First-principles data

compound	case	functional	remark	s-projected atomic spin population (PAW sphere) [electrons]	p contribution to the atom's net spin in its projector augmented-wave (PAW) sphere [electrons]	d contribution to the atomic spin moment inside the PAW sphere [electrons]
amorphous InGaZnO4	In atom (neighbours O at 2.03, 2.07, 2.09, 2.25 and 2.34 Å; nearest metal Ga at 3.22 Å; 5.47 Å from the defect) at an O vacancy holding one H (charge 0; as H on metal; the missing O was bonded to 1 Ga and 2 Zn; nearest metals Ga at 1.7 Å, Zn at 2.1 Å, In at 2.6 Å, Zn at 3.0 Å and Zn at 3.4 Å)	HSE06 on r²SCAN geometries	a learned potential made the glass; this form is never the stable one in HSE06	0.005	0.002	0.000